{"formula": "CH₄N₂Te", "sg": "#18", "case": "at 0.5 GPa", "xc": "r2SCAN+rVV10", "mean atomic volume [Å^3/atom]": 13.1}
{"formula": "NaInO2", "sg": "R-3m", "xc": "hybrid DFT (HSE06)", "mean atomic volume [Å^3/atom]": 12.4}
{"formula": "N₆ScTi₅", "sg": "#12", "case": "at 2 GPa", "xc": "DFT (r2SCAN)", "mean atomic volume [Å^3/atom]": 9.7}
{"formula": "ordered Cd₀.₂Zn₀.₈Se₀.₆Te₀.₄", "sg": "#8", "xc": "Stillinger-Weber (force field)", "polycrystalline shear modulus in the Voigt-Reuss-Hill approximation [GPa]": 29.35, "VRH-averaged elastic modulus E [GPa]": 77.02, "ν_VRH": 0.312, "vL (polycrystal) [km s⁻¹]": 4.400, "aggregate shear-wave velocity VS [km s⁻¹]": 2.301, "elastic Debye temperature θD [K]": 258.9}
{"formula": "ordered Mg₀.₅Zn₀.₅S₀.₇₅Te₀.₂₅", "sg": "#160", "case": "on the lattice of Mg2Cd2S3Te", "xc": "revM11", "theoretical band gap [eV]": 6.25}
{"formula": "Al₅NbTa₂", "sg": "#139", "xc": "RPA@r2SCAN", "formation enthalpy [eV per atom]": -0.33}
{"formula": "FeGaIrPt", "sg": "#216", "xc": "HSE12s", "magnetic moment per atom [μB per atom]": 1.25}
{"formula": "CuAlSTe", "sg": "C2", "xc": "DFT (r2SCAN)", "a [Å]": 8.039, "b-axis length [Å]": 11.19, "length of lattice vector c [Å]": 5.677, "ρ_calc [g cm⁻³]": 4.597, "average nearest-neighbour interatomic distance [Å]": 2.387}